First-principles data

PdPt3Ni6 (space group No. 6) was studied in r²SCAN, where its D_calc equals 13.63 g/cm³, its nearest-neighbor distance averaged over all atoms equals 2.506 angstrom, its length of lattice vector a equals 6.343 angstrom, its b lattice parameter equals 2.674 angstrom, its lattice constant c equals 7.727 angstrom and its angle β between the conventional lattice vectors a and c equals 104.0 deg.

ordered BaSb1.5As0.5P (space group No. 1) was studied in HSE06, where its D_calc equals 5.220 g/cm³, its nearest-neighbor distance averaged over all atoms equals 2.634 angstrom, its length of lattice vector a equals 5.209 angstrom, its b lattice parameter equals 7.409 angstrom, its lattice constant c equals 7.488 angstrom and its avg. distance from As to its 2 NNs equals 2.485 angstrom.

CoRh3Cu4Al8 (space group Imm2) was studied in r²SCAN, where its D_calc equals 6.727 g/cm³, its nearest-neighbor distance averaged over all atoms equals 2.516 angstrom, its length of lattice vector a equals 5.052 angstrom, its b lattice parameter equals 8.017 angstrom, its lattice constant c equals 10.21 angstrom and its avg. distance from Rh to its 14 NNs equals 2.740 angstrom.

Within HSE06, Zn3Cd3S4Se2 (space group P1) is found to have a D_calc of 4.786 g/cm³, a nearest-neighbor distance averaged over all atoms of 2.424 angstrom, a length of lattice vector a of 7.013 angstrom, a b lattice parameter of 7.013 angstrom, a lattice constant c of 7.071 angstrom and an avg. distance from Zn to its 4 NNs of 2.431 angstrom.

Pt4BiSb3Se4 (space group No. 8) was studied in r²SCAN, where its D_calc equals 10.09 g/cm³, its nearest-neighbor distance averaged over all atoms equals 2.623 angstrom, its length of lattice vector a equals 10.52 angstrom, its b lattice parameter equals 8.170 angstrom, its lattice constant c equals 8.213 angstrom and its angle β between the conventional lattice vectors a and c equals 128.8 deg.

ordered Mn8Si0.5Ge0.5 (space group No. 12) was studied in r²SCAN, where its D_calc equals 8.449 g/cm³, its nearest-neighbor distance averaged over all atoms equals 2.365 angstrom, its length of lattice vector a equals 8.203 angstrom, its b lattice parameter equals 7.422 angstrom, its lattice constant c equals 6.992 angstrom and its angle β between the conventional lattice vectors a and c equals 115.2 deg.

Pt3PdCoNiSi6 (space group No. 6) was studied in r²SCAN, where its D_calc equals 10.12 g/cm³, its nearest-neighbor distance averaged over all atoms equals 2.366 angstrom, its length of lattice vector a equals 4.882 angstrom, its b lattice parameter equals 3.333 angstrom, its lattice constant c equals 9.864 angstrom and its angle β between the conventional lattice vectors a and c equals 90.08 deg.

Co2Ni4CuPt3 (space group C2) was studied in r²SCAN, where its D_calc equals 13.47 g/cm³, its nearest-neighbor distance averaged over all atoms equals 2.529 angstrom, its length of lattice vector a equals 4.478 angstrom, its b lattice parameter equals 12.97 angstrom, its lattice constant c equals 4.476 angstrom and its angle β between the conventional lattice vectors a and c equals 108.4 deg.